Computed values

* Ga6Mg5 (Cmmm, #65): r2SCAN states at the Fermi level per eV per atom of its element (Ga 4s) 0.028, states at the Fermi level per eV per atom of its element (Ga 4p) 0.38
* TiNbSi2As2 (P4mm): r2SCAN states at the Fermi level per eV per atom of its element (Ti 3d) 0.63, states at the Fermi level per eV per atom of its element (Nb 4d) 0.53, states at the Fermi level per eV per atom of its element (Si 3p) 0.10, states at the Fermi level per eV per atom of its element (As 4s) 0.020, states at the Fermi level per eV per atom of its element (As 4p) 0.16
* AuAgPt2Ba6 (R3, #146): r2SCAN states at the Fermi level per eV per atom of its element (Ba 5d) 0.46, states at the Fermi level per eV per atom of its element (Pt 5d) 0.046, states at the Fermi level per eV per atom of its element (Ag 4d) 0.010, states at the Fermi level per eV per atom of its element (Au 5d) 0.014
* Zn3Cu2La2 (C2/m, #12): r2SCAN states at the Fermi level per eV per atom of its element (La 5d) 1.25, states at the Fermi level per eV per atom of its element (La 4f) 0.12, states at the Fermi level per eV per atom of its element (Cu 3d) 0.081, states at the Fermi level per eV per atom of its element (Zn 3d) 0.009
* LaBa5S6 (C2/m, #12): r2SCAN+rVV10 states at the Fermi level per eV per atom of its element (Ba 5d) 0.39, states at the Fermi level per eV per atom of its element (La 5d) 0.50, states at the Fermi level per eV per atom of its element (La 4f) 0.069, states at the Fermi level per eV per atom of its element (S 3p) 0.022
* SnAu3Ba3 (C2/m, #12): r2SCAN states at the Fermi level per eV per atom of its element (Ba 5d) 0.62, states at the Fermi level per eV per atom of its element (Au 5d) 0.047, states at the Fermi level per eV per atom of its element (Sn 5s) 0.032, states at the Fermi level per eV per atom of its element (Sn 5p) 0.66
* CuTiB (Cmcm, #63): r2SCAN states at the Fermi level per eV per atom of its element (Ti 3d) 0.70, states at the Fermi level per eV per atom of its element (Cu 3d) 0.082, states at the Fermi level per eV per atom of its element (B 2p) 0.074
* Rh3Ni3Ta2 (Pmmm, #47): r2SCAN states at the Fermi level per eV per atom of its element (Ta 5d) 0.11, states at the Fermi level per eV per atom of its element (Ni 3d) 0.69, states at the Fermi level per eV per atom of its element (Rh 4d) 0.52
* Zn6Pd3Sr2 (P-62m, #189): r2SCAN states at the Fermi level per eV per atom of its element (Sr 4d) 0.51, states at the Fermi level per eV per atom of its element (Pd 4d) 0.14, states at the Fermi level per eV per atom of its element (Zn 3d) 0.006
* Ag2Ca3Si4 (C2/m, #12): r2SCAN states at the Fermi level per eV per atom of its element (Ca 3d) 0.39, states at the Fermi level per eV per atom of its element (Ag 4d) 0.064, states at the Fermi level per eV per atom of its element (Si 3p) 0.41
* Ir3LuB2 (P6/mmm, #191): r2SCAN states at the Fermi level per eV per atom of its element (Lu 5d) 0.19, states at the Fermi level per eV per atom of its element (Lu 4f) 0.002, states at the Fermi level per eV per atom of its element (Ir 5d) 0.33, states at the Fermi level per eV per atom of its element (B 2p) 0.13
* CaCoC (P21/c): r2SCAN states at the Fermi level per eV per atom of its element (Ca 3d) 0.11, states at the Fermi level per eV per atom of its element (Co 3d) 0.19, states at the Fermi level per eV per atom of its element (C 2p) 0.065
* Ag2LiCl6 (P21/c, #14): r2SCAN+rVV10 states at the Fermi level per eV per atom of its element (Ag 4d) 0.61, states at the Fermi level per eV per atom of its element (Cl 3p) 0.51
* CaSr2Ba2 (Immm, #71): r2SCAN states at the Fermi level per eV per atom of its element (Ba 5d) 0.49, states at the Fermi level per eV per atom of its element (Sr 4d) 0.36, states at the Fermi level per eV per atom of its element (Ca 3d) 0.25
* Pd8As2S (C2/m): r2SCAN states at the Fermi level per eV per atom of its element (Pd 4d) 0.38, states at the Fermi level per eV per atom of its element (As 4s) 0.11, states at the Fermi level per eV per atom of its element (As 4p) 0.40, states at the Fermi level per eV per atom of its element (S 3p) 0.71
* Ga2AuRhLa (P4/nmm, #129): r2SCAN states at the Fermi level per eV per atom of its element (La 5d) 1.03, states at the Fermi level per eV per atom of its element (La 4f) 0.12, states at the Fermi level per eV per atom of its element (Rh 4d) 0.67, states at the Fermi level per eV per atom of its element (Au 5d) 0.13, states at the Fermi level per eV per atom of its element (Ga 4s) 0.061, states at the Fermi level per eV per atom of its element (Ga 4p) 0.74
* Cu2Rh2La3Ge2Si2 (Immm, #71): r2SCAN states at the Fermi level per eV per atom of its element (Si 3p) 0.32
* Zn6Pt2Rh (C2/m, #12): r2SCAN states at the Fermi level per eV per atom of its element (Rh 4d) 0.39, states at the Fermi level per eV per atom of its element (Pt 5d) 0.16, states at the Fermi level per eV per atom of its element (Zn 3d) 0.007
* IrNi2V (I-4m2, #119): r2SCAN states at the Fermi level per eV per atom of its element (V 3d) 0.76, states at the Fermi level per eV per atom of its element (Ni 3d) 0.71, states at the Fermi level per eV per atom of its element (Ir 5d) 0.51
* Sc2MgIn5 (Amm2): r2SCAN states at the Fermi level per eV per atom of its element (Sc 3d) 0.81, states at the Fermi level per eV per atom of its element (In 5s) 0.070, states at the Fermi level per eV per atom of its element (In 5p) 0.24
* GaSr2GeTe5 (Cmc21, #36): r2SCAN+rVV10 states at the Fermi level per eV per atom of its element (Te 5p) 0.42
* TlLiRbSe2 (C2/m, #12): r2SCAN+rVV10 states at the Fermi level per eV per atom of its element (Tl 6s) 0.13, states at the Fermi level per eV per atom of its element (Tl 6p) 0.046, states at the Fermi level per eV per atom of its element (Se 4p) 0.13
* BaNi2Ge (Pmmn): r2SCAN states at the Fermi level per eV per atom of its element (Ba 5d) 0.41, states at the Fermi level per eV per atom of its element (Ni 3d) 0.47, states at the Fermi level per eV per atom of its element (Ge 4s) 0.024, states at the Fermi level per eV per atom of its element (Ge 4p) 0.31
* Al2PdV (P4/mmm, #123): r2SCAN states at the Fermi level per eV per atom of its element (V 3d) 0.66, states at the Fermi level per eV per atom of its element (Pd 4d) 0.17, states at the Fermi level per eV per atom of its element (Al 3p) 0.25